Simulation summary

| Crystal | Symmetry | Case | Theory | Remark | Result |
|---|---|---|---|---|---|
| GeSi5N8 | R-3m | C_N defect (next to 4 Si), 1-in-16 replacement | HSE06+D3(BJ) | doubtful | net spin magnetisation per cell 1 μB |
| tetragonal perovskite PTO | - | Ag_Pb defect, 25% Ag-doped | RPBE | doubtful | net spin magnetisation per cell 0.469 μB; largest atomic spin magnetic moment 0.060 μB |